Computed values

rev-vdW-DF2 run on atomic C adlayer on Ni/Si-terminated NiSi(111), 1.16 nm² cell (remark: not checked against measurements; lies above a mixture of thinner and denser layers in rev-vdW-DF2) finished: E_f per adsorbate at 3.5 nm⁻² (average, referenced to CH4(g) and H2(g)) = 2.07 eV
RPBE//rev-vdW-DF2 run on layer of Si adatoms on the (211) surface of Ir, 1.09 nm² cell (remark: at best metastable in rev-vdW-DF2) finished: E_f per adsorbate at 16.4 nm⁻² (average, referenced to SiH4(g) and H2(g)) = -0.72 eV
rev-vdW-DF2 run on O/C54-TiSi2(111) adlayer system with atomic O on the Si termination, 1.36 nm² cell (remark: not checked against measurements; the surface itself rearranges; lies above a mixture of thinner and denser layers in rev-vdW-DF2) finished: ΔEf per adsorbate at 2.2 nm^-2 vs. O2(g), mean = -3.60 eV, ΔEf per adsorbate at 4.4 nm^-2 vs. O2(g), mean = -3.65 eV, ΔEf per adsorbate at 6.6 nm^-2 vs. O2(g), mean = -3.76 eV, ΔEf per adsorbate at 8.8 nm^-2 vs. O2(g), mean = -3.70 eV, ΔEf per adsorbate at 11.0 nm^-2 vs. O2(g), mean = -3.69 eV, ΔEf per adsorbate at 13.2 nm^-2 vs. O2(g), mean = -3.78 eV
RPBE//rev-vdW-DF2 run on layer of atomically adsorbed I on the (010) facet of ScSi terminated by scandium and silicon (indexed with c < a < b), 1.16 nm² cell (remark: not checked against measurements; the program warned about an electronic state) finished: ΔEf per adsorbate at 0.9 nm^-2 vs. I2(g), mean = -2.44 eV, ΔEf per adsorbate at 1.7 nm^-2 vs. I2(g), mean = -2.39 eV, ΔEf per adsorbate at 2.6 nm^-2 vs. I2(g), mean = -2.28 eV, ΔEf per adsorbate at 3.4 nm^-2 vs. I2(g), mean = -2.27 eV, ΔEf per adsorbate at 4.3 nm^-2 vs. I2(g), mean = -2.12 eV, ΔEf per adsorbate at 5.2 nm^-2 vs. I2(g), mean = -2.00 eV
r2SCAN+rVV10//rev-vdW-DF2 run on SiH3 on Ru(10-15), 1.35 nm² cell (remark: at best metastable in rev-vdW-DF2) finished: E_f per adsorbate at 0.7 nm⁻² (average, referenced to SiH4(g) and H2(g)) = -2.77 eV, E_f per adsorbate at 5.2 nm⁻² (average, referenced to SiH4(g) and H2(g)) = -2.58 eV, E_f per adsorbate at 5.9 nm⁻² (average, referenced to SiH4(g) and H2(g)) = -2.55 eV
RPBE//rev-vdW-DF2 run on an adlayer of atomic Cl on W(110), 1.14 nm² cell finished: ΔEf per adsorbate at 0.9 nm^-2 vs. Cl2(g), mean = -2.38 eV, ΔEf per adsorbate at 3.5 nm^-2 vs. Cl2(g), mean = -2.40 eV, ΔEf per adsorbate at 5.3 nm^-2 vs. Cl2(g), mean = -2.33 eV, ΔEf per adsorbate at 7.0 nm^-2 vs. Cl2(g), mean = -2.16 eV, ΔEf per adsorbate at 8.8 nm^-2 vs. Cl2(g), mean = -2.06 eV, ΔEf per adsorbate at 10.5 nm^-2 vs. Cl2(g), mean = -1.89 eV
rev-vdW-DF2 run on adsorption layer of (CH3)3CN on the (10-11) facet of hexagonal MoSi2 with silicon termination, 1.78 nm² cell (remark: not checked against measurements; the surface itself rearranges; at best metastable in rev-vdW-DF2; may be far too high, as forms that rebuild the surface were set aside) finished: E_f/adsorbate (mean) at 5.1 per nm², gas references CH4, NH3 and H2 = 3.29 eV
optB88-vdW//rev-vdW-DF2 run on adlayer of atomic H on Al/Cu-terminated θ-CuAl2(101), 1.41 nm² cell (remark: not checked against measurements; the surface itself rearranges) finished: ΔEf per adsorbate at 14.9 nm^-2 vs. H2(g), mean = -0.12 eV, ΔEf per adsorbate at 17.1 nm^-2 vs. H2(g), mean = -0.07 eV, ΔEf per adsorbate at 23.4 nm^-2 vs. H2(g), mean = 0.00 eV